- bare W(110), reaction Hf(NO3)4 → HfN4O12* (with its ring open) at a full inhibitor layer of bis(dimethylamino)dimethylsilane (bound by SiMe2(NMe2)2 → SiC4H12N* + C2H6N*; 1.3 per nm²), less one molecule per cell,, 1.48 nm² cell, gas at 10 Pa: transition-state theory on optB88-vdW//r2SCAN+rVV10 (remark: not checked against measurements; an upper limit; with estimated vibrations) log10 of the probability of reaction per gas-surface collision at 250 °C 0.0
- gas-phase reaction MoO2Br2 + C6H5OH → MoO(OC6H5)(OH)Br2, second reactant: a molecular model of a phenolic hydroxyl; surface modeled: an oxidised carbon mask, or a resist: transition-state theory with Eckart tunneling on ωB97M-V//ωB97X-D3(BJ) (remark: not checked against measurements) common logarithm of the limiting high-pressure reaction probability per collision at 100 °C -16.3, common logarithm of the limiting high-pressure reaction probability per collision at 200 °C -14.3, common logarithm of the limiting high-pressure reaction probability per collision at 300 °C -13.0, common logarithm of the limiting high-pressure reaction probability per collision at 400 °C -12.0
- clean Mo(110) surface, reaction Hf(NO3)4 → HfN4O12* (scission of its N-O bond), lateral cell area 1.12 nm², under 10 Pa of gas: transition-state theory on rev-vdW-DF2//r2SCAN+rVV10 (remark: this method missed its lab check on sticking probabilities; a lower, reacted state exists; an upper limit; no saddle was found) log10 of the probability of reaction per gas-surface collision at 250 °C 0.0
- bare Pt(111), reaction Mo(PhEt)2 → Mo(PhEt)* + PhEt* (Mo(PhEt)2 = bis(ethylbenzene)molybdenum), 1.07 nm² cell, gas at 10 Pa: transition-state theory on r2SCAN+rVV10 (remark: this method missed its lab check on sticking probabilities; a structure isn't fully relaxed; from a constrained structure, not a true saddle; its electronic state is in doubt; with estimated vibrations) log10 of the probability of reaction per gas-surface collision at 250 °C 0.0
- metathesis reaction SiF₄ + Al(CH₃)₃ → SiF₃CH₃ + Al(CH₃)₂F in the gas phase: transition-state theory with Eckart tunneling on ωB97M-V//ωB97X-D3(BJ) (remark: not checked against measurements) common logarithm of the limiting high-pressure reaction probability per collision at 100 °C -8.9, common logarithm of the limiting high-pressure reaction probability per collision at 200 °C -8.1, common logarithm of the limiting high-pressure reaction probability per collision at 300 °C -7.5, common logarithm of the limiting high-pressure reaction probability per collision at 400 °C -7.1
- the gas-phase reaction SiCl3(CH2CH2CH3) + cyclo[OSiH2OSiH2OSiH2OSiH2] → SiCl2(CH2CH2CH3)(OSiH2OSiH2OSiH2OSiH2Cl), second reactant: a molecular model of a siloxane ring of four Si; surface modeled: silica: transition-state theory with Eckart tunneling on ωB97M-V//ωB97X-D3(BJ) (remark: not checked against measurements; part of the path wasn't followed, so the barrier may be higher) common logarithm of the limiting high-pressure reaction probability per collision at 100 °C -22.2, common logarithm of the limiting high-pressure reaction probability per collision at 200 °C -19.0, common logarithm of the limiting high-pressure reaction probability per collision at 300 °C -17.0, common logarithm of the limiting high-pressure reaction probability per collision at 400 °C -15.5
- gas-phase reaction MoOF4 + cyclo[OSiH2OSiH2OSiH2OSiH2] → MoO(OSiH2OSiH2OSiH2OSiH2F)F3, second reactant: a molecular model of a siloxane ring of four Si; surface modeled: silica: transition-state theory with Eckart tunneling on ωB97M-V//ωB97X-D3(BJ) (ωB97X-V for some structures) (remark: not checked against measurements) common logarithm of the limiting high-pressure reaction probability per collision at 100 °C -8.4, common logarithm of the limiting high-pressure reaction probability per collision at 200 °C -7.8, common logarithm of the limiting high-pressure reaction probability per collision at 300 °C -7.4, common logarithm of the limiting high-pressure reaction probability per collision at 400 °C -7.1
- bare Rh(111), reaction H2 → H* + H*, 0.99 nm² cell, gas at 10 Pa: transition-state theory on optB88-vdW//r2SCAN+rVV10 (remark: r2SCAN+rVV10 missed its lab check on barriers; its electronic state is in doubt; no saddle was found; r2SCAN+rVV10's magnetism here may be an artefact) log10 of the probability of reaction per gas-surface collision at 250 °C 0.0
- the gas-phase reaction RuCp2 + Si(NH2)4 → Ru(NHSi(NH2)3)Cp + CpH, second reactant: a molecular model of an amino group; surface modeled: silicon nitride: transition-state theory with Eckart tunneling on ωB97M-V//ωB97X-D3(BJ) (remark: not checked against measurements; another of the model's groups binds in the highest saddle, which may lie too low) common logarithm of the limiting high-pressure reaction probability per collision at 100 °C -33.0, common logarithm of the limiting high-pressure reaction probability per collision at 200 °C -27.2, common logarithm of the limiting high-pressure reaction probability per collision at 300 °C -23.3, common logarithm of the limiting high-pressure reaction probability per collision at 400 °C -20.6
- clean Ru(0001) surface, reaction Hf(NO3)4 → HfN4O11* + O* (in which further bonds part too), lateral cell area 1.01 nm², under 10 Pa of gas: transition-state theory on optB88-vdW//r2SCAN+rVV10 (remark: r2SCAN+rVV10 missed its lab check on sticking probabilities; an upper limit; no saddle was found) log10 of the probability of reaction per gas-surface collision at 250 °C 0.0
- bare TiN(100), reaction MoOF4 → MoOF3* + F* at a full inhibitor layer of aniline (bound by aniline → C6H6N* + ½ H2; 4.5 per nm²), 1.78 nm² cell, gas at 10 Pa: transition-state theory on r2SCAN+rVV10 (remark: not checked against measurements; from a constrained structure, not a true saddle; the inhibitors move aside, over an unknown barrier; the top may be a constrained point on the way into the layer; with estimated vibrations) log10 of the probability of reaction per gas-surface collision at 400 °C -7.9
- the gas-phase reaction Al(CH3CH(CH3)O)(CH3)2 + SiCl(OSiH3)3 → Al(CH3)2Cl + Si(OSiH3)3(OCH(CH3)2), second reactant: a molecular model of a chloride; surface modeled: silica: transition-state theory with Eckart tunneling on ωB97M-V//ωB97X-D3(BJ) (remark: not checked against measurements; overstated, as the saddle lies below the reactants) common logarithm of the limiting high-pressure reaction probability per collision at 100 °C -5.4, common logarithm of the limiting high-pressure reaction probability per collision at 200 °C -6.2, common logarithm of the limiting high-pressure reaction probability per collision at 300 °C -6.6, common logarithm of the limiting high-pressure reaction probability per collision at 400 °C -6.8
- hydroxyl-covered wurtzite ZnO(0001) (bridging OH coverage 5.6 nm⁻²), reaction OH* + aniline → NHPh* + H2O, lateral cell area 1.08 nm², under 10 Pa of gas: transition-state theory on r2SCAN+rVV10 (remark: this method missed its lab check on sticking probabilities; no saddle was found; the polar slab has an unscreened field) log10 of the probability of reaction per gas-surface collision at 250 °C 0.0
- amorphous Al2O3 with 7.2 OH per nm², reaction O-H* + MoO2Cl2 → O-MoO2Cl* + HCl at a full inhibitor layer of pyrrole (bound by pyrrole + OH* → C4H4N* + H2O; 2.7 per nm²), less one molecule per cell,, 1.11 nm² cell, gas at 10 Pa: transition-state theory on rev-vdW-DF2//r2SCAN+rVV10 (remark: not checked against measurements; no saddle was found; one patch of a glass that a learned potential made; the products lie above the transition state; the slab has a lower form; with estimated vibrations) log10 of the probability of reaction per gas-surface collision at 400 °C -1.6
- protolytic elimination of HCl from SiCl₄ + H₂O to form SiCl₃OH in the gas phase: transition-state theory with Eckart tunneling on ωB97M-V//ωB97X-D3(BJ) (remark: this method missed its lab check on rates) common logarithm of the limiting high-pressure reaction probability per collision at 100 °C -16.0, common logarithm of the limiting high-pressure reaction probability per collision at 200 °C -13.4, common logarithm of the limiting high-pressure reaction probability per collision at 300 °C -11.7, common logarithm of the limiting high-pressure reaction probability per collision at 400 °C -10.4
- amorphous MoO₃ slab with a surface OH density of 4.1 per nm², modeling the native oxide on molybdenum, reaction O-H* + HfCp2Cl2 → O-Hf(C5H5)2Cl* + HCl (HfCp2Cl2 = dichlorobis(cyclopentadienyl)hafnium), lateral cell area 1.46 nm², under 10 Pa of gas: transition-state theory on rev-vdW-DF2//r2SCAN+rVV10 (remark: this method missed its lab check on sticking probabilities; from a constrained structure, not a true saddle; one patch of a glass that a learned potential made; with estimated vibrations) log10 of the probability of reaction per gas-surface collision at 250 °C 0.0